DFT results

Q: What does LDA give for AgBTeSe (I212121) (remark: doubtful: the cell and its end members may not have kept one structure)?
A: The AgBSe₂–AgBTe₂ mixing energy (I4̄2d endmembers as reference) is 6.714 meV/atom.